DFT results

compound	symmetry	system	theory	result
AgZn2AlS4	I-42m	-	DFT-HSE06	calculated minimum direct band gap 3.09 eV
TiMo3	Immm	(013) surface	DFT-r2SCAN	specific surface energy 3.10 J/m^2